Relaxed structures from a DFT study of Mo(C6H6)2 adsorbed on Mo/Si-terminated tetragonal MoSi2(110)

They can include metastable forms and reference structures, such as a clean host or a free molecule. Learned potentials proposed many of the starting structures, and made any amorphous part.

A slab (C12H12Mo37Si72), relaxed in rev-vdW-DF2 with the first 54 atoms held:
133
Lattice="13.6297 0 0 -6.8034 11.8102 0 0 0 27.5" pbc="T T F"
Si 3.422 0.648 6
Si 7.966 0.648 6
Si 12.509 0.648 6
Mo 1.138 1.968 6
Mo 5.681 1.968 6
Mo 10.224 1.968 6
Si -1.147 3.289 6
Si 3.396 3.289 6
Si 7.94 3.289 6
Si 1.154 4.585 6
Si 5.698 4.585 6
Si 10.241 4.585 6
Mo -1.13 5.905 6
Mo 3.413 5.905 6
Mo 7.956 5.905 6
Si -3.415 7.226 6
Si 1.129 7.226 6
Si 5.672 7.226 6
Si -1.113 8.521 6
Si 3.43 8.521 6
Si 7.973 8.521 6
Mo -3.398 9.842 6
Mo 1.145 9.842 6
Mo 5.689 9.842 6
Si -5.683 11.162 6
Si -1.139 11.162 6
Si 3.404 11.162 6
Mo 0 0 8.273
Mo 4.543 0 8.273
Mo 9.086 0 8.273
Si 2.259 1.321 8.273
Si 6.802 1.321 8.273
Si 11.345 1.321 8.273
Si 0.017 2.616 8.273
Si 4.56 2.616 8.273
Si 9.103 2.616 8.273
Mo -2.268 3.937 8.273
Mo 2.275 3.937 8.273
Mo 6.819 3.937 8.273
Si -0.009 5.257 8.273
Si 4.534 5.257 8.273
Si 9.077 5.257 8.273
Si -2.251 6.553 8.273
Si 2.292 6.553 8.273
Si 6.835 6.553 8.273
Mo -4.536 7.873 8.273
Mo 0.008 7.873 8.273
Mo 4.551 7.873 8.273
Si -2.277 9.194 8.273
Si 2.266 9.194 8.273
Si 6.809 9.194 8.273
Si -4.519 10.49 8.273
Si 0.024 10.49 8.273
Si 4.568 10.49 8.273
Mo 1.142 1.977 10.527
Mo 5.681 1.968 10.518
Mo 10.224 1.968 10.517
Mo -1.13 5.906 10.519
Mo 3.409 5.896 10.522
Mo 7.956 5.905 10.519
Mo -3.398 9.841 10.517
Mo 1.146 9.843 10.518
Mo 5.688 9.841 10.514
Si 3.425 0.645 10.563
Si 7.965 0.649 10.572
Si 12.508 0.646 10.568
Si -1.148 3.289 10.569
Si 3.395 3.289 10.58
Si 7.941 3.289 10.57
Si 1.155 4.583 10.582
Si 5.699 4.585 10.567
Si 10.24 4.584 10.57
Si -3.415 7.225 10.572
Si 1.127 7.229 10.562
Si 5.673 7.226 10.568
Si -1.114 8.523 10.571
Si 3.43 8.523 10.567
Si 7.973 8.52 10.569
Si -5.684 11.16 10.567
Si -1.139 11.161 10.57
Si 3.404 11.163 10.569
Mo 9.089 0.002 12.717
Mo -2.268 3.936 12.717
Mo 6.82 3.937 12.714
Mo 0.012 7.878 12.716
Mo 4.548 7.872 12.712
Mo 9.092 7.873 12.717
Mo -6.803 11.807 12.715
Mo -2.263 11.808 12.716
Si 2.239 1.301 12.799
Si 6.78 1.331 12.837
Si 11.325 1.333 12.831
Si 0.017 2.586 12.821
Si 4.588 2.6 12.81
Si 9.123 2.607 12.829
Mo 2.279 3.941 12.783
Si -0.038 5.279 12.814
Si 4.53 5.284 12.82
Si 9.057 5.266 12.83
Si -2.23 6.543 12.836
Si 6.854 6.539 12.834
Si 2.314 6.567 12.793
Si -2.298 9.204 12.83
Si 2.247 9.21 12.834
Si 6.789 9.203 12.822
Si -4.499 10.473 12.832
Si 0.046 10.48 12.829
Si 4.587 10.478 12.822
H 2.365 2.311 15.447
H 0.683 4.185 15.411
C 1.742 4.411 15.543
C 2.702 3.34 15.568
C 2.144 5.738 15.916
H 1.411 6.549 15.901
H 4.785 2.792 15.98
C 4.057 3.605 15.958
C 4.462 4.945 16.217
C 3.512 6.003 16.2
H 3.829 7.02 16.441
H 5.502 5.154 16.479
Mo 2.733 4.382 17.606
H 1.424 1.801 18.628
H -0.098 3.811 18.634
C 1.809 2.776 18.929
C 0.947 3.914 18.932
H 3.831 2.054 19.286
C 3.166 2.919 19.318
C 1.453 5.18 19.329
H 0.801 6.055 19.305
C 3.685 4.196 19.664
C 2.823 5.332 19.673
H 4.738 4.307 19.927
H 3.215 6.314 19.943

A slab (C12H12Mo37Si72), relaxed in rev-vdW-DF2 with the first 54 atoms held:
133
Lattice="13.6297 0 0 -6.8034 11.8102 0 0 0 27.5" pbc="T T F"
Si 3.422 0.648 6
Si 7.966 0.648 6
Si 12.509 0.648 6
Mo 1.138 1.968 6
Mo 5.681 1.968 6
Mo 10.224 1.968 6
Si -1.147 3.289 6
Si 3.396 3.289 6
Si 7.94 3.289 6
Si 1.154 4.585 6
Si 5.698 4.585 6
Si 10.241 4.585 6
Mo -1.13 5.905 6
Mo 3.413 5.905 6
Mo 7.956 5.905 6
Si -3.415 7.226 6
Si 1.129 7.226 6
Si 5.672 7.226 6
Si -1.113 8.521 6
Si 3.43 8.521 6
Si 7.973 8.521 6
Mo -3.398 9.842 6
Mo 1.145 9.842 6
Mo 5.689 9.842 6
Si -5.683 11.162 6
Si -1.139 11.162 6
Si 3.404 11.162 6
Mo 0 0 8.273
Mo 4.543 0 8.273
Mo 9.086 0 8.273
Si 2.259 1.321 8.273
Si 6.802 1.321 8.273
Si 11.345 1.321 8.273
Si 0.017 2.616 8.273
Si 4.56 2.616 8.273
Si 9.103 2.616 8.273
Mo -2.268 3.937 8.273
Mo 2.275 3.937 8.273
Mo 6.819 3.937 8.273
Si -0.009 5.257 8.273
Si 4.534 5.257 8.273
Si 9.077 5.257 8.273
Si -2.251 6.553 8.273
Si 2.292 6.553 8.273
Si 6.835 6.553 8.273
Mo -4.536 7.873 8.273
Mo 0.008 7.873 8.273
Mo 4.551 7.873 8.273
Si -2.277 9.194 8.273
Si 2.266 9.194 8.273
Si 6.809 9.194 8.273
Si -4.519 10.49 8.273
Si 0.024 10.49 8.273
Si 4.568 10.49 8.273
Mo 1.138 1.969 10.517
Mo 5.681 1.968 10.52
Mo 10.219 1.96 10.528
Mo -1.129 5.906 10.514
Mo 3.413 5.905 10.518
Mo 7.957 5.905 10.518
Mo -3.398 9.841 10.518
Mo 5.689 9.842 10.518
Mo 1.15 9.85 10.521
Si 3.421 0.647 10.571
Si 7.967 0.647 10.582
Si 12.511 0.648 10.565
Si -1.145 3.291 10.568
Si 3.397 3.288 10.572
Si 7.939 3.29 10.567
Si 1.156 4.584 10.569
Si 5.698 4.585 10.571
Si 10.242 4.587 10.568
Si -3.416 7.226 10.569
Si 1.129 7.223 10.567
Si 5.672 7.224 10.571
Si -1.115 8.52 10.567
Si 3.431 8.519 10.564
Si 7.972 8.522 10.572
Si -5.681 11.163 10.571
Si -1.142 11.162 10.564
Si 3.403 11.164 10.58
Mo 0 0.003 12.716
Mo -2.266 3.94 12.715
Mo 2.275 3.937 12.717
Mo 6.821 3.938 12.717
Mo -4.535 7.872 12.717
Mo 0.008 7.875 12.711
Mo 4.548 7.872 12.715
Mo -2.26 11.805 12.716
Si 2.24 1.332 12.83
Si 6.773 1.335 12.816
Si 11.349 1.35 12.809
Si 0.04 2.606 12.832
Si 4.582 2.604 12.838
Si 9.128 2.631 12.813
Si -0.028 5.269 12.822
Si 4.515 5.268 12.83
Si 9.057 5.271 12.831
Si -2.232 6.543 12.822
Si 2.313 6.539 12.835
Si 6.855 6.542 12.83
Si -2.299 9.204 12.834
Si 2.242 9.18 12.803
Si 6.788 9.207 12.838
Si -4.5 10.478 12.83
Si 0.026 10.462 12.801
Si 4.596 10.473 12.81
Mo 2.28 11.802 12.784
H 10.673 0.237 15.421
H 8.447 1.421 15.437
C 2.952 11.472 15.544
C 8.485 0.338 15.554
H 6.337 0.138 15.945
H 3.99 9.576 15.909
C 3.024 10.087 15.915
C 0.497 11.432 15.936
C 1.827 9.368 16.189
C 0.572 10.037 16.201
H 1.879 8.305 16.433
H -0.336 9.485 16.454
Mo 1.991 11.16 17.598
H 11.157 1.014 18.622
H 8.947 2.227 18.652
C 10.248 0.49 18.924
C 8.997 1.176 18.94
C 7.82 0.485 19.332
H 6.859 1.002 19.317
H 4.458 10.402 19.261
C 3.505 10.933 19.301
C 2.32 10.23 19.648
C 1.069 10.914 19.664
H 2.366 9.17 19.903
H 0.157 10.379 19.93

A slab (C12H12Mo37Si72), relaxed in rev-vdW-DF2 with the first 54 atoms held:
133
Lattice="13.6297 0 0 -6.8034 11.8102 0 0 0 27.5" pbc="T T F"
Si 3.422 0.648 6
Si 7.966 0.648 6
Si 12.509 0.648 6
Mo 1.138 1.968 6
Mo 5.681 1.968 6
Mo 10.224 1.968 6
Si -1.147 3.289 6
Si 3.396 3.289 6
Si 7.94 3.289 6
Si 1.154 4.585 6
Si 5.698 4.585 6
Si 10.241 4.585 6
Mo -1.13 5.905 6
Mo 3.413 5.905 6
Mo 7.956 5.905 6
Si -3.415 7.226 6
Si 1.129 7.226 6
Si 5.672 7.226 6
Si -1.113 8.521 6
Si 3.43 8.521 6
Si 7.973 8.521 6
Mo -3.398 9.842 6
Mo 1.145 9.842 6
Mo 5.689 9.842 6
Si -5.683 11.162 6
Si -1.139 11.162 6
Si 3.404 11.162 6
Mo 0 0 8.273
Mo 4.543 0 8.273
Mo 9.086 0 8.273
Si 2.259 1.321 8.273
Si 6.802 1.321 8.273
Si 11.345 1.321 8.273
Si 0.017 2.616 8.273
Si 4.56 2.616 8.273
Si 9.103 2.616 8.273
Mo -2.268 3.937 8.273
Mo 2.275 3.937 8.273
Mo 6.819 3.937 8.273
Si -0.009 5.257 8.273
Si 4.534 5.257 8.273
Si 9.077 5.257 8.273
Si -2.251 6.553 8.273
Si 2.292 6.553 8.273
Si 6.835 6.553 8.273
Mo -4.536 7.873 8.273
Mo 0.008 7.873 8.273
Mo 4.551 7.873 8.273
Si -2.277 9.194 8.273
Si 2.266 9.194 8.273
Si 6.809 9.194 8.273
Si -4.519 10.49 8.273
Si 0.024 10.49 8.273
Si 4.568 10.49 8.273
Mo 1.138 1.968 10.518
Mo 5.686 1.977 10.528
Mo 10.224 1.968 10.519
Mo -1.13 5.905 10.518
Mo 3.413 5.905 10.519
Mo 7.952 5.896 10.521
Mo -3.398 9.841 10.514
Mo 1.145 9.841 10.517
Mo 5.689 9.843 10.518
Si 3.421 0.646 10.568
Si 7.967 0.646 10.565
Si 12.508 0.649 10.572
Si -1.146 3.289 10.57
Si 3.394 3.289 10.567
Si 7.938 3.289 10.581
Si 1.154 4.584 10.571
Si 5.699 4.583 10.581
Si 10.243 4.585 10.565
Si -3.413 7.226 10.567
Si 1.129 7.225 10.572
Si 5.67 7.228 10.563
Si -1.113 8.52 10.569
Si 3.43 8.523 10.571
Si 7.973 8.524 10.566
Si -5.683 11.163 10.569
Si -1.141 11.16 10.568
Si 3.404 11.161 10.571
Mo 0.002 0.001 12.717
Mo -2.268 3.939 12.715
Mo 2.276 3.935 12.717
Mo 0.007 7.873 12.717
Mo 4.555 7.876 12.716
Mo 9.092 7.872 12.711
Mo -2.261 11.807 12.715
Mo 2.28 11.808 12.717
Si 2.237 1.332 12.831
Si 6.779 1.303 12.806
Si 11.323 1.332 12.838
Si 0.036 2.606 12.83
Si 4.56 2.587 12.816
Si 9.131 2.601 12.812
Mo 6.823 3.944 12.784
Si -0.028 5.267 12.83
Si 4.506 5.276 12.813
Si 9.076 5.285 12.808
Si -2.23 6.541 12.834
Si 2.314 6.542 12.837
Si 6.859 6.567 12.796
Si -2.297 9.204 12.822
Si 2.246 9.204 12.83
Si 6.79 9.209 12.834
Si -4.5 10.478 12.822
Si 0.045 10.474 12.832
Si 4.588 10.48 12.83
H 7.23 2.424 15.436
H 5.215 3.94 15.422
C 6.212 4.365 15.546
C 7.362 3.5 15.553
H 9.516 3.365 15.94
C 8.644 4.023 15.932
C 6.356 5.744 15.918
H 5.48 6.398 15.914
C 8.786 5.414 16.197
C 7.65 6.268 16.191
H 9.77 5.817 16.448
H 7.765 7.327 16.436
Mo 7.215 4.522 17.598
H 6.523 1.717 18.631
H 4.591 3.337 18.652
C 6.683 2.754 18.929
C 5.589 3.671 18.941
H 8.819 2.502 19.267
C 7.978 3.197 19.304
C 5.804 5.02 19.331
H 4.973 5.727 19.313
C 8.202 4.558 19.647
C 7.109 5.474 19.663
H 9.206 4.901 19.9
H 7.275 6.519 19.928

A slab (C12H12Mo37Si72), relaxed in rev-vdW-DF2 with the first 54 atoms held:
133
Lattice="13.6297 0 0 -6.8034 11.8102 0 0 0 27.5" pbc="T T F"
Si 3.422 0.648 6
Si 7.966 0.648 6
Si 12.509 0.648 6
Mo 1.138 1.968 6
Mo 5.681 1.968 6
Mo 10.224 1.968 6
Si -1.147 3.289 6
Si 3.396 3.289 6
Si 7.94 3.289 6
Si 1.154 4.585 6
Si 5.698 4.585 6
Si 10.241 4.585 6
Mo -1.13 5.905 6
Mo 3.413 5.905 6
Mo 7.956 5.905 6
Si -3.415 7.226 6
Si 1.129 7.226 6
Si 5.672 7.226 6
Si -1.113 8.521 6
Si 3.43 8.521 6
Si 7.973 8.521 6
Mo -3.398 9.842 6
Mo 1.145 9.842 6
Mo 5.689 9.842 6
Si -5.683 11.162 6
Si -1.139 11.162 6
Si 3.404 11.162 6
Mo 0 0 8.273
Mo 4.543 0 8.273
Mo 9.086 0 8.273
Si 2.259 1.321 8.273
Si 6.802 1.321 8.273
Si 11.345 1.321 8.273
Si 0.017 2.616 8.273
Si 4.56 2.616 8.273
Si 9.103 2.616 8.273
Mo -2.268 3.937 8.273
Mo 2.275 3.937 8.273
Mo 6.819 3.937 8.273
Si -0.009 5.257 8.273
Si 4.534 5.257 8.273
Si 9.077 5.257 8.273
Si -2.251 6.553 8.273
Si 2.292 6.553 8.273
Si 6.835 6.553 8.273
Mo -4.536 7.873 8.273
Mo 0.008 7.873 8.273
Mo 4.551 7.873 8.273
Si -2.277 9.194 8.273
Si 2.266 9.194 8.273
Si 6.809 9.194 8.273
Si -4.519 10.49 8.273
Si 0.024 10.49 8.273
Si 4.568 10.49 8.273
Mo 1.133 1.959 10.528
Mo 5.681 1.969 10.518
Mo 10.224 1.968 10.519
Mo -1.13 5.906 10.517
Mo 3.414 5.906 10.514
Mo 7.956 5.904 10.518
Mo -3.398 9.842 10.519
Mo 1.145 9.841 10.518
Mo 5.693 9.85 10.52
Si 3.424 0.648 10.567
Si 7.964 0.648 10.571
Si 12.51 0.647 10.581
Si -1.148 3.291 10.565
Si 3.398 3.291 10.568
Si 7.94 3.288 10.572
Si 1.156 4.587 10.568
Si 5.699 4.584 10.569
Si 10.241 4.586 10.571
Si -3.414 7.224 10.571
Si 1.128 7.226 10.569
Si 5.672 7.223 10.566
Si -1.114 8.522 10.572
Si 3.428 8.52 10.567
Si 7.974 8.519 10.563
Si -5.684 11.164 10.581
Si -1.138 11.163 10.571
Si 3.402 11.162 10.564
Mo 4.543 0.003 12.717
Mo -2.265 3.939 12.717
Mo 2.277 3.94 12.715
Mo 6.817 3.936 12.717
Mo 0.008 7.873 12.717
Mo 4.552 7.875 12.711
Mo 9.09 7.871 12.716
Mo 2.283 11.807 12.715
Si 2.26 1.35 12.814
Si 6.782 1.331 12.83
Si 11.316 1.336 12.811
Si 0.04 2.634 12.809
Si 4.582 2.605 12.831
Si 9.125 2.604 12.838
Si -0.03 5.272 12.832
Si 4.516 5.269 12.822
Si 9.058 5.268 12.83
Si -2.232 6.542 12.83
Si 2.312 6.543 12.822
Si 6.855 6.538 12.834
Si -2.299 9.206 12.838
Si 2.244 9.205 12.835
Si 6.785 9.18 12.799
Si -4.492 10.472 12.814
Si 0.043 10.479 12.83
Si 4.568 10.461 12.803
Mo 6.821 11.802 12.785
H 1.575 0.117 15.424
H -0.543 1.484 15.425
C 13.031 0.402 15.544
C -6.192 11.431 15.544
H 10.872 0.384 15.922
H -5.318 9.457 15.922
C 7.391 10.047 15.921
C 4.985 11.6 15.921
C 6.137 9.432 16.192
C 4.942 10.203 16.191
H 6.099 8.369 16.441
H 3.99 9.729 16.439
Mo 6.438 11.212 17.593
H 2.099 0.858 18.643
H 0.008 2.265 18.622
C 1.143 0.42 18.933
C -0.041 1.217 18.921
C 12.347 0.641 19.299
H 11.438 1.243 19.263
H -4.831 10.252 19.305
C -5.732 10.867 19.323
C 5.465 11.074 19.644
C 6.648 10.278 19.657
H 6.594 9.222 19.923
H 4.503 10.627 19.899
